Ge(111) terminated by one H atom per outermost Ge atom, reaction Ge-H* + Si2Cl6 → Ge-Si(SiCl3)Cl2* + HCl (ligand exchange on a hydrogen-ended surface; SiCl3 = trichlorosilyl), 1.25 nm² supercell; transition-state theory on rev-vdW-DF2//r2SCAN+rVV10 (remark: not checked against measurements); log₁₀ of the rate of crossing the barrier from the gas, per free site, in s⁻¹, at p = 1 Torr and T = 100 °C -20.7; log₁₀ of the rate of crossing the barrier from the gas, per free site, in s⁻¹, at p = 1 Torr and T = 200 °C -16.2; log₁₀ of the rate of crossing the barrier from the gas, per free site, in s⁻¹, at p = 1 Torr and T = 300 °C -13.2; log₁₀ of the rate of crossing the barrier from the gas, per free site, in s⁻¹, at p = 1 Torr and T = 400 °C -11.0; log10(k/s⁻¹) from the adsorbed state at 100 °C -11.9; log10(k/s⁻¹) from the adsorbed state at 200 °C -6.6
α-cristobalite SiO2(101) with 4.9 single silanols per nm², reaction O-SnCl3* + H2O → O-SnCl2(OH)* + HCl (co-reactant's ligand exchange; following O-H* + SnCl4 → O-SnCl3* + HCl; the grafted Sn is bonded to one O of the surface), 1.63 nm² cell; transition-state theory on r2SCAN+rVV10 (remark: this method missed its lab check on barriers; the products lie above the transition state); base-10 logarithm of the forward reaction rate (s⁻¹ per vacant site) for the gaseous reactant at 1 Torr and 200 °C 2.7; base-10 logarithm of the forward reaction rate (s⁻¹ per vacant site) for the gaseous reactant at 1 Torr and 300 °C 2.5; base-10 logarithm of the forward reaction rate (s⁻¹ per vacant site) for the gaseous reactant at 1 Torr and 400 °C 2.3; log10(k/s⁻¹) from the adsorbed state at 100 °C 0.3; log10(k/s⁻¹) from the adsorbed state at 200 °C 2.9; log10(k/s⁻¹) from the adsorbed state at 300 °C 4.5